Relaxed structures from a DFT study of the etch step *InF3 + HF(g) → *InF3-F + H (on 1 O) (HF splitting its H-F bond) on fluorinated bixbyite In2O3(111), with 10.1 F per nm²

They can include metastable forms, forms that only their symmetry keeps from distorting, and reference structures, such as a clean host or a free molecule. Many lattices were held, and may come from another functional. Learned potentials proposed many of the starting structures, and made any amorphous part.

A slab (19 F, 1 H, 48 In and 63 O atoms), relaxed in r2SCAN+rVV10 with the first 40 atoms held:
131
Lattice="14.3236 0 0 -7.1618 12.4046 0 0 0 25" pbc="T T F"
O -0.072 6.263 6
O 1.769 9.211 6
O -1.705 9.331 6
O 3.417 6.011 6.369
O -3.668 6.436 6.37
O 0.243 12.359 6.369
O 10.505 0.03 6.508
O 8.788 2.981 6.468
O 1.933 3.287 6.508
O 5.347 3.3 6.468
O 7.343 6.12 6.468
O 9.039 9.083 6.508
In -0.003 8.268 6.784
In 6.966 1.944 6.857
In 9.152 5.06 6.857
In 5.36 5.396 6.857
In -1.804 5.543 6.966
In 3.259 8.071 6.965
In -1.463 11.191 6.966
In 10.611 2.016 7.104
In 3.6 2.203 7.105
In 1.517 5.307 7.093
In 7.267 8.181 7.105
In -3.327 8.433 7.094
In 1.802 11.065 7.093
In 0.326 2.225 7.333
In -5.4 11.005 7.333
In 5.066 11.575 7.333
O 1.904 0.682 7.372
O 12.775 1.308 7.37
O 6.798 10.41 7.373
O 5.116 0.781 7.595
O 11.085 4.04 7.595
O 5.277 7.579 7.595
O -0.346 4.232 7.854
O 3.665 9.989 7.854
O -3.326 10.585 7.854
O 1.596 7.308 8.069
O -1.633 7.364 8.07
O 0.03 10.133 8.069
O 7.237 2.203 8.931
O 8.784 5.156 8.933
O 5.448 5.044 8.954
O 10.542 1.815 9.221
O 3.453 2.364 9.226
O 7.465 8.182 9.239
O 1.942 4.901 9.362
O -3.912 8.289 9.37
O 1.961 11.612 9.36
O 0.306 2.003 9.501
O -5.597 11.139 9.504
O 5.297 11.683 9.469
In 5.357 1.262 9.739
In 12.578 1.35 9.798
In 10.504 4.016 9.759
In 5.618 7.096 9.801
In 2.045 0.845 9.853
In 6.861 10.203 9.865
In 7.161 4.086 9.987
In 0.027 4.184 9.99
In -3.599 10.271 10.039
In 3.55 10.33 9.987
In 8.723 1.152 10.12
In 1.798 6.988 10.122
In -2.033 7.386 10.126
In 3.793 4.282 10.158
In 8.938 6.965 10.159
In 0.228 10.479 10.16
O 5.163 9.036 10.534
O -3.25 12.313 10.528
O -1.935 3.408 10.565
O -0.228 6.308 10.562
O -1.612 9.494 10.607
O 6.839 0.107 10.713
O 10.796 5.886 10.749
O 3.835 6.463 10.783
O 1.801 9.053 10.752
O 5.488 3.053 10.939
O 8.903 3.238 10.98
O 7.092 5.93 11.016
O 12.752 0.951 11.904
O 7.104 10.521 11.942
O 1.78 0.963 11.966
O 3.694 10.803 12.061
O 9.074 0.827 12.186
O 0.188 4.055 12.153
O 8.945 7.606 12.203
O 3.34 4.15 12.254
F 1.743 6.485 12.338
O -1.955 7.396 12.381
O -3.78 10.173 12.352
O 0.119 10.547 12.596
In -1.573 2.947 12.702
In -3.73 12.279 12.699
In 0.092 0.024 12.829
In -0.313 6.158 12.786
F 5.892 7.477 12.767
In -1.714 9.407 12.834
In 5.353 9.574 12.781
In 7.165 0.194 12.925
In 10.591 6.347 12.904
In 1.991 9.561 12.948
In 4.933 2.987 12.997
In 3.83 6.394 12.963
In 10.894 0.195 13.124
In 9.107 2.878 13.113
In 7.484 6.084 13.098
O 5.185 0.899 13.179
F 7.003 3.333 13.151
F -2.134 4.934 13.424
O 9.187 4.933 13.477
O 3.628 8.417 13.468
In 1.716 3.724 13.575
F 0.276 8.154 13.59
In 8.933 9.191 13.645
O 11.033 2.235 13.653
F 5.509 5.174 13.651
F 0.108 2.078 13.955
F -5.457 11.611 13.981
F 5.503 11.736 14.029
F 2.359 11.284 14.248
F 3.172 2.407 14.282
F -3.626 7.978 14.26
F 6.957 9.547 14.283
F 7.998 1.429 14.432
F 0.344 5.109 14.499
F 2.924 5.301 14.525
F -2.152 10.501 14.547
F 8.08 7.321 14.658
H -3.39 10.158 15.208
F -4.324 9.997 15.497

A slab (19 F, 1 H, 48 In and 63 O atoms), relaxed in r2SCAN+rVV10 with the first 40 atoms held:
131
Lattice="14.3236 0 0 -7.1618 12.4046 0 0 0 25" pbc="T T F"
O -0.072 6.263 6
O 1.769 9.211 6
O -1.705 9.331 6
O 3.417 6.011 6.369
O -3.668 6.436 6.37
O 0.243 12.359 6.369
O 10.505 0.03 6.508
O 8.788 2.981 6.468
O 1.933 3.287 6.508
O 5.347 3.3 6.468
O 7.343 6.12 6.468
O 9.039 9.083 6.508
In -0.003 8.268 6.784
In 6.966 1.944 6.857
In 9.152 5.06 6.857
In 5.36 5.396 6.857
In -1.804 5.543 6.966
In 3.259 8.071 6.965
In -1.463 11.191 6.966
In 10.611 2.016 7.104
In 3.6 2.203 7.105
In 1.517 5.307 7.093
In 7.267 8.181 7.105
In -3.327 8.433 7.094
In 1.802 11.065 7.093
In 0.326 2.225 7.333
In -5.4 11.005 7.333
In 5.066 11.575 7.333
O 1.904 0.682 7.372
O 12.775 1.308 7.37
O 6.798 10.41 7.373
O 5.116 0.781 7.595
O 11.085 4.04 7.595
O 5.277 7.579 7.595
O -0.346 4.232 7.854
O 3.665 9.989 7.854
O -3.326 10.585 7.854
O 1.596 7.308 8.069
O -1.633 7.364 8.07
O 0.03 10.133 8.069
O 7.246 2.184 8.922
O 5.452 5.048 8.935
O 8.819 5.184 8.946
O 10.544 1.809 9.225
O 3.45 2.378 9.215
O 7.487 8.166 9.26
O 1.996 11.62 9.348
O 1.913 4.912 9.372
O 0.289 2.016 9.484
O -3.93 8.325 9.489
O -5.578 11.127 9.513
O 5.322 11.67 9.469
In 2.031 0.854 9.822
In 5.36 1.273 9.757
In 12.576 1.342 9.807
In 10.499 4.016 9.772
In 5.624 7.082 9.79
In 7.179 4.069 9.919
In 6.89 10.2 9.91
In 0.003 4.191 9.997
In -3.534 10.331 10.024
In 3.588 10.319 9.975
In 3.783 4.291 10.136
In 1.795 6.98 10.119
In 0.298 10.48 10.132
In 8.723 1.133 10.154
In -2.061 7.408 10.152
In 8.925 6.975 10.274
O 5.198 9.011 10.535
O -3.272 12.351 10.541
O -1.95 3.411 10.574
O -0.276 6.352 10.61
O -1.572 9.487 10.597
O 6.828 0.107 10.713
O 1.909 9.016 10.677
O 10.788 5.904 10.817
O 3.841 6.447 10.771
O 5.486 3.104 10.908
O 8.897 3.211 10.974
O 7.107 5.886 10.987
O 12.785 0.933 11.906
O 1.716 1.02 11.893
O 7.082 10.507 12.004
O 0.167 4.089 12.146
O 3.769 10.773 12.058
O 9.074 0.768 12.225
O 3.298 4.173 12.231
F 1.714 6.538 12.344
O 0.375 10.525 12.34
O -3.463 10.392 12.44
O 8.861 7.453 12.463
O -2.037 7.484 12.577
In -1.561 2.921 12.705
F 5.916 7.342 12.746
In 3.402 0.115 12.767
In -0.352 6.192 12.81
In -1.454 9.485 12.802
In 5.388 9.478 12.759
In 0.124 0.005 12.873
In 2.111 9.543 12.901
In 7.12 0.089 12.986
In 4.923 3.05 12.966
In 10.595 6.247 12.991
In 3.8 6.354 12.952
In 10.945 0.153 13.134
O 5.215 1.028 13.099
In 9.121 2.772 13.113
F 7.019 3.458 13.091
In 7.403 5.728 13.059
H -3.973 10.058 13.236
F -2.107 4.901 13.44
O 9.214 4.793 13.487
O 3.678 8.366 13.479
In 1.677 3.726 13.568
F 0.29 8.222 13.597
O 11.063 2.184 13.665
F 5.39 5.086 13.743
F 0.103 2.144 13.976
F 5.56 11.753 14.083
F -5.369 12.082 14.123
F 3.131 2.354 14.192
F -1.332 11.041 14.184
In 8.551 8.369 14.342
F 2.416 11.244 14.259
F 7.896 1.457 14.407
F 0.326 5.155 14.499
F 2.874 5.273 14.526
F 6.737 9.323 14.476
F -4.44 9.803 14.662
F 7.463 6.7 14.939
F -4.063 7.189 14.855

A slab (19 F, 1 H, 48 In and 63 O atoms), relaxed in r2SCAN+rVV10 with the first 40 atoms held:
131
Lattice="14.3236 0 0 -7.1618 12.4046 0 0 0 25" pbc="T T F"
O -0.072 6.263 6
O 1.769 9.211 6
O -1.705 9.331 6
O 3.417 6.011 6.369
O -3.668 6.436 6.37
O 0.243 12.359 6.369
O 10.505 0.03 6.508
O 8.788 2.981 6.468
O 1.933 3.287 6.508
O 5.347 3.3 6.468
O 7.343 6.12 6.468
O 9.039 9.083 6.508
In -0.003 8.268 6.784
In 6.966 1.944 6.857
In 9.152 5.06 6.857
In 5.36 5.396 6.857
In -1.804 5.543 6.966
In 3.259 8.071 6.965
In -1.463 11.191 6.966
In 10.611 2.016 7.104
In 3.6 2.203 7.105
In 1.517 5.307 7.093
In 7.267 8.181 7.105
In -3.327 8.433 7.094
In 1.802 11.065 7.093
In 0.326 2.225 7.333
In -5.4 11.005 7.333
In 5.066 11.575 7.333
O 1.904 0.682 7.372
O 12.775 1.308 7.37
O 6.798 10.41 7.373
O 5.116 0.781 7.595
O 11.085 4.04 7.595
O 5.277 7.579 7.595
O -0.346 4.232 7.854
O 3.665 9.989 7.854
O -3.326 10.585 7.854
O 1.596 7.308 8.069
O -1.633 7.364 8.07
O 0.03 10.133 8.069
O 7.246 2.196 8.93
O 5.452 5.058 8.945
O 8.789 5.158 8.929
O 10.548 1.814 9.223
O 3.45 2.367 9.23
O 1.94 4.897 9.342
O 7.464 8.182 9.26
O -3.936 8.276 9.378
O 1.96 11.612 9.356
O 0.318 1.994 9.515
O -5.608 11.157 9.5
O 5.306 11.678 9.479
In 5.364 1.281 9.752
In 12.581 1.352 9.799
In 10.505 4.028 9.765
In 5.615 7.092 9.808
In 2.061 0.847 9.893
In 6.872 10.21 9.864
In 7.17 4.084 9.956
In 0.033 4.178 9.986
In -3.595 10.281 10.009
In 3.539 10.332 9.983
In 8.732 1.146 10.132
In 3.788 4.294 10.14
In 1.783 6.989 10.113
In -2.046 7.374 10.115
In 8.925 6.955 10.206
In 0.216 10.472 10.166
O -0.231 6.286 10.537
O 5.178 9.052 10.54
O -3.226 12.325 10.522
O -1.938 3.412 10.566
O -1.626 9.49 10.612
O 6.848 0.105 10.703
O 1.808 9.055 10.737
O 10.748 5.898 10.785
O 3.815 6.477 10.759
O 5.491 3.104 10.92
O 8.91 3.238 10.98
O 7.111 5.913 11.005
O 12.782 0.946 11.903
O 1.835 0.891 12.035
O 7.186 10.477 11.993
O 3.701 10.797 12.064
O 9.079 0.824 12.203
O 0.19 4.035 12.152
O 3.298 4.177 12.232
O -3.901 10.178 12.186
F 1.704 6.528 12.327
O -1.941 7.357 12.304
O 8.842 7.545 12.366
O 0.121 10.526 12.571
In -1.578 2.953 12.701
F 5.812 7.357 12.674
In 5.279 9.493 12.738
In -3.607 12.249 12.726
In -0.325 6.136 12.779
In -1.79 9.376 12.845
In 0.114 0.041 12.869
In 7.142 0.178 12.913
In 1.952 9.554 12.947
In 4.941 3.078 12.987
In -3.716 6.439 12.964
In 3.773 6.372 12.955
In 10.907 0.187 13.126
O 5.236 1.055 13.071
In 9.133 2.911 13.104
F 7.056 3.59 13.074
In 7.418 5.924 13.105
In 8.737 9.424 13.305
F -2.145 4.941 13.424
O 9.26 4.975 13.516
O 3.563 8.391 13.459
In 1.705 3.713 13.593
F 0.194 8.148 13.616
O 11.044 2.226 13.655
F 5.372 5.128 13.733
F 0.114 2.063 13.971
F -2.179 11.063 14.01
F 5.552 11.762 14.037
F -3.317 8.315 14.115
F -5.454 11.482 14.084
F 6.735 9.301 14.206
F 2.357 11.294 14.248
F 3.188 2.446 14.296
F 7.9 1.559 14.356
F 0.295 5.078 14.499
F 2.834 5.321 14.527
F 7.37 6.696 15.033
H 8.089 7.671 15.236
F 8.796 8.478 15.269

A slab (19 F, 1 H, 48 In and 63 O atoms), relaxed in r2SCAN+rVV10 with the first 40 atoms held:
131
Lattice="14.3236 0 0 -7.1618 12.4046 0 0 0 25" pbc="T T F"
O -0.072 6.263 6
O 1.769 9.211 6
O -1.705 9.331 6
O 3.417 6.011 6.369
O -3.668 6.436 6.37
O 0.243 12.359 6.369
O 10.505 0.03 6.508
O 8.788 2.981 6.468
O 1.933 3.287 6.508
O 5.347 3.3 6.468
O 7.343 6.12 6.468
O 9.039 9.083 6.508
In -0.003 8.268 6.784
In 6.966 1.944 6.857
In 9.152 5.06 6.857
In 5.36 5.396 6.857
In -1.804 5.543 6.966
In 3.259 8.071 6.965
In -1.463 11.191 6.966
In 10.611 2.016 7.104
In 3.6 2.203 7.105
In 1.517 5.307 7.093
In 7.267 8.181 7.105
In -3.327 8.433 7.094
In 1.802 11.065 7.093
In 0.326 2.225 7.333
In -5.4 11.005 7.333
In 5.066 11.575 7.333
O 1.904 0.682 7.372
O 12.775 1.308 7.37
O 6.798 10.41 7.373
O 5.116 0.781 7.595
O 11.085 4.04 7.595
O 5.277 7.579 7.595
O -0.346 4.232 7.854
O 3.665 9.989 7.854
O -3.326 10.585 7.854
O 1.596 7.308 8.069
O -1.633 7.364 8.07
O 0.03 10.133 8.069
O 7.242 2.228 8.926
O 5.435 5.064 8.945
O 8.785 5.151 8.929
O 10.569 1.805 9.239
O 3.438 2.375 9.236
O 7.453 8.202 9.254
O -3.928 8.265 9.316
O 1.952 11.64 9.316
O 1.925 4.907 9.37
O 0.316 1.986 9.529
O -5.621 11.146 9.539
O 5.332 11.67 9.506
In 5.36 1.294 9.748
In 10.528 4.005 9.768
In 5.606 7.116 9.792
In 2.059 0.847 9.926
In 12.602 1.312 9.882
In 3.514 10.336 9.947
In 7.155 4.104 9.978
In 0.019 4.171 10.003
In 6.893 10.202 9.959
In -3.587 10.26 9.991
In 8.723 1.168 10.116
In 3.785 4.307 10.149
In 8.941 6.945 10.119
In 1.76 6.99 10.115
In -2.059 7.368 10.112
In 0.221 10.499 10.139
O -1.596 9.45 10.54
O -3.22 12.314 10.502
O -1.927 3.347 10.619
O -0.267 6.299 10.57
O 5.174 9.086 10.555
O 6.847 0.129 10.686
O 1.792 9.045 10.697
O 10.805 5.874 10.756
O 3.817 6.514 10.761
O 5.478 3.109 10.923
O 8.909 3.277 10.98
O 7.049 5.946 11.004
O 3.55 10.838 11.98
O 1.859 0.852 12.061
O 12.859 0.858 12.058
O 8.93 7.572 12.136
O -3.793 10.102 12.142
O 9.058 0.882 12.186
O 0.201 4.077 12.161
O 7.164 10.373 12.242
O 3.338 4.237 12.258
F 1.698 6.541 12.33
O -2.001 7.41 12.43
O 0.108 10.551 12.463
In -1.747 9.434 12.742
In 5.17 9.592 12.724
In -3.538 12.205 12.705
In -1.532 2.926 12.757
In -0.353 6.162 12.784
F 5.858 7.557 12.769
In 7.17 0.187 12.928
In 3.788 6.423 12.94
In 10.561 6.418 12.939
In 1.907 9.56 12.9
In 4.958 3.093 12.998
In 0.231 0.028 13.061
In 10.842 0.184 13.131
O 5.259 1.055 13.075
In 9.112 2.941 13.105
F 7.029 3.588 13.092
In 7.442 6.075 13.07
F -2.164 4.931 13.401
In 8.835 9.281 13.394
O 9.192 5.005 13.545
O 3.536 8.434 13.458
O 11.03 2.227 13.638
In 1.73 3.803 13.618
F 0.21 8.197 13.583
F 5.455 5.271 13.715
F 0.191 2.231 14.008
F -2.084 11.02 14.026
F -5.031 11.388 14.024
F 5.084 11.278 14.074
F -3.785 8.242 14.245
F 2.138 11.347 14.169
F 3.247 2.555 14.326
F 7.926 1.574 14.376
F 0.307 5.171 14.511
F 2.876 5.399 14.544
F 7.864 7.529 14.488
F 7.444 9.931 14.988
F 7.173 12.195 15.117
H 7.312 11.016 15.166

A slab (19 F, 1 H, 48 In and 63 O atoms), relaxed in r2SCAN+rVV10 with the first 40 atoms held:
131
Lattice="14.3236 0 0 -7.1618 12.4046 0 0 0 25" pbc="T T F"
O -0.072 6.263 6
O 1.769 9.211 6
O -1.705 9.331 6
O 3.417 6.011 6.369
O -3.668 6.436 6.37
O 0.243 12.359 6.369
O 10.505 0.03 6.508
O 8.788 2.981 6.468
O 1.933 3.287 6.508
O 5.347 3.3 6.468
O 7.343 6.12 6.468
O 9.039 9.083 6.508
In -0.003 8.268 6.784
In 6.966 1.944 6.857
In 9.152 5.06 6.857
In 5.36 5.396 6.857
In -1.804 5.543 6.966
In 3.259 8.071 6.965
In -1.463 11.191 6.966
In 10.611 2.016 7.104
In 3.6 2.203 7.105
In 1.517 5.307 7.093
In 7.267 8.181 7.105
In -3.327 8.433 7.094
In 1.802 11.065 7.093
In 0.326 2.225 7.333
In -5.4 11.005 7.333
In 5.066 11.575 7.333
O 1.904 0.682 7.372
O 12.775 1.308 7.37
O 6.798 10.41 7.373
O 5.116 0.781 7.595
O 11.085 4.04 7.595
O 5.277 7.579 7.595
O -0.346 4.232 7.854
O 3.665 9.989 7.854
O -3.326 10.585 7.854
O 1.596 7.308 8.069
O -1.633 7.364 8.07
O 0.03 10.133 8.069
O 7.234 2.207 8.928
O 5.447 5.063 8.949
O 8.791 5.152 8.934
O 10.549 1.804 9.222
O 3.438 2.379 9.227
O 7.468 8.178 9.249
O 1.915 4.918 9.374
O -3.925 8.275 9.352
O 1.974 11.618 9.354
O 0.32 2.001 9.51
O -5.613 11.149 9.502
O 5.314 11.672 9.476
In 5.347 1.285 9.75
In 12.59 1.343 9.791
In 10.507 4.003 9.76
In 5.618 7.098 9.808
In 2.056 0.847 9.889
In 6.873 10.197 9.866
In 7.16 4.087 9.977
In 0.016 4.188 10.002
In -3.606 10.274 10.013
In 3.555 10.329 9.979
In 8.719 1.149 10.124
In 3.782 4.305 10.144
In 1.77 6.997 10.125
In -2.068 7.381 10.127
In 0.246 10.485 10.147
In 8.945 6.948 10.167
O 5.182 9.053 10.547
O -3.238 12.316 10.516
O -1.931 3.392 10.561
O -0.276 6.33 10.605
O -1.596 9.472 10.564
O 6.83 0.11 10.687
O 1.828 9.054 10.728
O 10.806 5.867 10.765
O 3.816 6.488 10.763
O 5.47 3.105 10.919
O 8.901 3.223 10.97
O 7.103 5.926 11.015
O 12.793 0.922 11.892
O 1.822 0.884 12.019
O 7.189 10.439 12.002
O 3.711 10.804 12.059
O 9.046 0.802 12.2
O 0.186 4.061 12.161
O 3.31 4.214 12.249
O 8.994 7.561 12.223
O -3.844 10.136 12.205
F 1.695 6.521 12.339
O -2.065 7.45 12.493
O 0.175 10.554 12.499
In -1.56 2.918 12.691
F 5.859 7.441 12.696
In -1.715 9.47 12.735
In -3.649 12.207 12.734
In -0.371 6.192 12.81
In 5.296 9.534 12.781
In 0.118 0.026 12.873
In 7.088 0.185 12.907
In 10.562 6.272 12.944
In 3.787 6.394 12.947
In 1.983 9.564 12.935
In 4.911 3.07 12.991
In 10.89 0.187 13.126
O 5.173 1.037 13.062
In 9.079 2.842 13.103
F 6.991 3.458 13.113
In 7.44 6 13.109
In 8.651 9.317 13.339
F -2.13 4.894 13.365
O 9.16 4.876 13.478
O 3.588 8.404 13.472
O 11.029 2.217 13.623
In 1.696 3.774 13.601
F 0.222 8.199 13.573
F 5.442 5.196 13.723
F 0.112 2.073 13.965
F -2.056 11.054 14.009
F -5.452 11.486 14.037
F 5.535 11.787 14.038
F 3.164 2.495 14.314
F 6.752 9.49 14.319
F 2.388 11.265 14.259
F 7.9 1.459 14.397
F 0.291 5.143 14.508
F 2.864 5.353 14.538
F 7.985 7.301 14.584
F -4.181 9.082 14.811
F -3.416 6.948 14.973
H -3.819 7.953 15.014

A slab (19 F, 1 H, 48 In and 63 O atoms), relaxed in r2SCAN+rVV10 with the first 40 atoms held:
131
Lattice="14.3236 0 0 -7.1618 12.4046 0 0 0 25" pbc="T T F"
O -0.072 6.263 6
O 1.769 9.211 6
O -1.705 9.331 6
O 3.417 6.011 6.369
O -3.668 6.436 6.37
O 0.243 12.359 6.369
O 10.505 0.03 6.508
O 8.788 2.981 6.468
O 1.933 3.287 6.508
O 5.347 3.3 6.468
O 7.343 6.12 6.468
O 9.039 9.083 6.508
In -0.003 8.268 6.784
In 6.966 1.944 6.857
In 9.152 5.06 6.857
In 5.36 5.396 6.857
In -1.804 5.543 6.966
In 3.259 8.071 6.965
In -1.463 11.191 6.966
In 10.611 2.016 7.104
In 3.6 2.203 7.105
In 1.517 5.307 7.093
In 7.267 8.181 7.105
In -3.327 8.433 7.094
In 1.802 11.065 7.093
In 0.326 2.225 7.333
In -5.4 11.005 7.333
In 5.066 11.575 7.333
O 1.904 0.682 7.372
O 12.775 1.308 7.37
O 6.798 10.41 7.373
O 5.116 0.781 7.595
O 11.085 4.04 7.595
O 5.277 7.579 7.595
O -0.346 4.232 7.854
O 3.665 9.989 7.854
O -3.326 10.585 7.854
O 1.596 7.308 8.069
O -1.633 7.364 8.07
O 0.03 10.133 8.069
O 7.241 2.2 8.938
O 5.449 5.04 8.945
O 8.798 5.16 8.946
O 10.556 1.819 9.237
O 3.439 2.352 9.246
O 7.46 8.118 9.194
O 1.941 4.909 9.374
O -3.917 8.265 9.374
O 1.96 11.631 9.358
O 5.272 11.697 9.448
O 0.32 2.006 9.532
O -5.627 11.195 9.479
In 6.857 10.191 9.726
In 5.343 1.263 9.756
In 12.592 1.35 9.843
In 10.513 4.017 9.759
In 5.639 7.075 9.796
In 2.042 0.848 9.943
In 7.169 4.082 9.985
In 0.031 4.199 10.002
In -3.638 10.245 10.05
In 3.551 10.357 9.977
In 1.808 7.005 10.118
In -2.038 7.369 10.132
In 8.728 1.16 10.151
In 3.797 4.289 10.15
In 8.945 6.957 10.2
In 0.24 10.482 10.151
O 5.21 9.056 10.522
O -1.918 3.432 10.571
O -0.216 6.331 10.586
O -1.587 9.461 10.588
O -3.256 12.285 10.558
O 6.83 0.113 10.711
O 1.856 9.065 10.729
O 10.858 5.852 10.777
O 3.844 6.49 10.767
O 5.477 3.083 10.932
O 8.914 3.243 11.004
O 7.078 5.906 11.038
F 8.306 9.382 11.345
O 6.684 11.034 11.837
H 7.487 10.471 11.916
O 12.767 1.055 11.967
O 1.853 0.904 12.108
O 3.704 10.844 12.066
O 9.065 0.816 12.232
O 0.196 4.087 12.195
O 3.339 4.226 12.264
F 1.755 6.558 12.349
O 9.044 7.292 12.283
O -3.696 10.088 12.316
O -1.963 7.387 12.462
O 0.205 10.554 12.504
In -1.609 3.023 12.715
F 5.894 7.441 12.738
In 5.273 9.518 12.684
In -0.283 6.199 12.805
In -1.647 9.418 12.797
In -3.609 12.18 12.764
In 7.104 0.178 12.928
In 3.847 6.402 12.949
In 2.014 9.598 12.941
In 4.937 3.07 13.004
In 10.665 6.243 13.003
In 0.114 0.245 13.063
O 5.188 1.034 13.102
In 9.09 2.855 13.142
F 7.021 3.508 13.106
In 7.499 5.963 13.14
In 10.935 0.229 13.157
In 9.003 9.045 13.443
O 3.618 8.423 13.467
In 1.74 3.816 13.628
F -2.059 4.944 13.594
O 9.236 4.87 13.641
F 0.261 8.218 13.616
O 11.027 2.268 13.694
F 5.479 5.201 13.761
F 6.996 9.588 13.922
F -5.414 11.346 13.966
F 0.144 2.193 14.086
F -1.964 11.034 14.081
F 5.574 11.996 14.221
F 2.433 11.286 14.285
F 7.869 1.484 14.411
F 3.205 2.54 14.356
F -3.666 8.111 14.366
F 0.383 5.206 14.538
F 2.93 5.393 14.554
F 7.989 7.367 14.628
